Computed values

Q: What does DFT-LDA give for CuO (P4/nmm)?
A: The density of states within about 0.2 eV of the Fermi level is 0.474 states/eV per atom and the mean Fermi velocity is 4.985 10⁵ m/s.

Task: estimate the HSE03 result for Zr2OsSi2 (C2/m) (on the lattice of Zr2FeSi2).
Answer: density of states within about 0.2 eV of the Fermi level 0.297 states/eV per atom

Q: What does MS1 give for RuPtNi3Al5 (P4mm)?
A: The density of states within about 0.2 eV of the Fermi level is 0.406 states/eV per atom.

Q: What does GGA-PBEsol give for Ba3Ga4Ge2 (C2/m) (+1.5% biaxial strain in the (001) plane)?
A: The volume is 28.1 Å³ per atom.

Task: estimate the GGA-PBEsol result for PbGe3Te4 (Pm-3m).
Answer: energy of formation -0.10 eV per atom

Task: estimate the HSE06@PBE result for MgCd2S3 (P3m1).
Answer: calculated band gap 2.55 eV

Q: What does rVV10 give for rock-salt TaC (Fm-3m) (-3.6% biaxial strain in the (111) plane)?
A: The density of states within about 0.2 eV of the Fermi level is 0.307 states/eV per atom, the mean Fermi velocity is 9.616 10⁵ m/s, the energy relative to the unstrained cell is 60.79 meV/atom and the mean in-plane stress, positive in tension is -24.44 GPa.

Task: estimate the MACE-MPA-0 (machine-learned potential) result for Zr2BiSb3 (Fmm2).
Answer: energy of formation -0.45 eV per atom

Task: estimate the r²SCAN result for Cr4SbP7 (P1) (at 5 GPa).
Answer: longest distance from Sb to its first shell of neighbours 2.664 Å and change in volume -2.920 %

Q: What does DD-r²SCANH give for CdI3 (C2) (+2.4% biaxial strain in the (100) plane, other dimensions held)?
A: The onset of strong absorption (10 per μm) is 3.872 eV, the reflectance at 589 nm is 12.45 %, the refractive index at 589 nm is 2.090, the extinction coefficient at 589 nm is 0.000, the refractive index at 193 nm is 1.805 and the extinction coefficient at 193 nm is 0.855.

Q: What does MACE-MPA-0 (machine-learned potential) give for TaNb2WC4 (R3m) (R3m order with 20% unlike pairs)?
A: The volume is 11.1 Å³ per atom.

Q: What does r²SCAN give for YAu4Ga (Cmmm)?
A: The elastic Debye temperature is 184.5 K.

Q: What does PET-MAD-S 1.6 (machine-learned potential) give for C2Si3 (Imma) (at 4.5 GPa)?
A: The volume is 11.7 Å³ per atom.

Q: What does rSCAN give for CsKSn2As2 (P3m1)?
A: The hole mass (harmonic mean over directions) is 0.322 m_e.

Q: What does GGA-PBEsol give for Sr8Ir4CoCu3 (R3m)?
A: The density of states within about 0.4 eV of the Fermi level is 0.692 states/eV per atom, the spin polarisation near the Fermi level is -19.05 % and the largest spin moment on one atom is 1.250 μB.

Task: estimate the GGA-PBEsol result for Au3BiTe4 (I4/mmm).
Answer: energy of formation -0.01 eV per atom